At the r2SCAN+D3(BJ) level, HfZrVSe6 (space group R3) shows a formation energy from the elements of -1.3 eV atom⁻¹.
According to r2SCAN+rVV10, CrMn2I6 (space group C2/m) (biaxial ε_∥ = +1%, (001) plane) has a V/N of 34 A^3/atom.